DFT results

At the r2SCAN+D3(BJ) level, InTeBr (C2/m) shows a mean distance from the In site to its 6 nearest neighbours of 2.991 Å. According to MS-PBEl, HfRb4Se4 (I-42m) (remark: doubtful: it includes the strain energy of another functional's geometry) has a formation energy of -1.29 eV/atom. According to PET-OMAD-S (machine-learned potential), V4Mo3Ru2 (P-3m1) has a formation energy of -0.21 eV/atom. At the PBEsol level, AuIrS4 (P2/m) (+0.75% biaxial strain parallel to (001)) shows a volume of 18.5 Å³/atom. At the LDA level, Ni6PtPd (P-6m2) (spin-unpolarized) (remark: doubtful: it includes the strain energy of another functional's geometry) shows an energy relative to the ferromagnetic start of 42.27 meV per Ni atom. According to rVV10, C5H3I2N (Fmm2) has a shear modulus (Hill average) of 5.00 GPa, a Young's modulus (Hill average) of 13.42 GPa and a Poisson's ratio (Hill average) of 0.341. According to MACE-MPA-0 (machine-learned potential), Cu2Co5Cr (I4/mmm) has a formation energy of 0.12 eV/atom. According to PBEsol, ScLaGeN2O2 (P3m1) has a formation energy of -1.71 eV/atom. According to rMS-RPBEl, MnCo (P4/mmm) has a calculated band gap of 0.00 eV. At the vdW-DF2 level, MgZnSiAl2 (I4mm) shows a density of states within about 0.2 eV of the Fermi level of 0.308 states/eV per atom. At the MS-PBEl level, Ga5PAs4 (R-3m) (remark: doubtful) shows a density of states within about 0.2 eV of the Fermi level of 0.524 states/eV per atom. According to r2SCAN, Sn3SeTe2 (C2/c) has a volume of 30.6 Å³/atom. According to HSE06, SmNiRuGe2 (I-4m2) (at 1.5 GPa) has a density of states within about 0.2 eV of the Fermi level of 0.368 states/eV per atom, a spin polarisation near the Fermi level of 34.74 % and a largest spin moment on one atom of 5.798 μB. At the PBEsol level, Li2SrPH (Cmcm) shows a formation energy of -0.78 eV/atom. At the MS-B86bl level, Co4IrTi (F-43m) (remark: doubtful: it includes the strain energy of another functional's geometry) shows a formation energy of -0.26 eV/atom. According to SevenNet-0 (machine-learned potential), LaF3 (lanthanum fluoride) (P63/mmc) has a formation energy of -4.12 eV/atom. Measurements on LaF3 (P-3c1) find a formation enthalpy of -405 kcal/mol (298 K). At the MS1 level, CaLu2O4 (Fd-3m) shows an electron effective mass of 0.40 m_e. According to PET-MAD-S 1.6 (machine-learned potential), Ba3Hg4Ge2 (C2/m) has a bulk modulus of 36 GPa. At the vdW-DF level, WNb2HfC3 (R3m) (at 1.5 gigapascals) shows a density of states within about 0.2 eV of the Fermi level of 0.435 states/eV per atom. According to PBEsol, Ba2Zn2GeSn (P-6m2) (uniaxial strain ε = +1.5% along [0001]) has a volume of 29.0 Å³/atom. According to MACE-MPA-0 (machine-learned potential), Ru4Pd4Ni (I4/mmm) has a bulk modulus of 193 GPa. According to HSE06, Mg4Zn3CdSe8 (C2) (+3% uniaxial strain along [001]) has a lattice constant a of 8.320 Å, a lattice constant b of 11.50 Å, a lattice constant c of 8.570 Å, a density of 4.203 g/cm³, a mean distance to the nearest neighbour of 2.513 Å and a shortest distance from Se to its first shell of neighbours of 2.466 Å. According to r2SCAN-L, Sc5PSe4 (I4/m) (uniaxial strain ε = +1.6% along [100]) has a density of states within about 0.2 eV of the Fermi level of 0.505 states/eV per atom. According to PBEsol+DMFT, Fe13Ge3 (Pm-3m) (uniaxial strain ε = -1.5% along [111]) has a calculated band gap of 0.00 eV.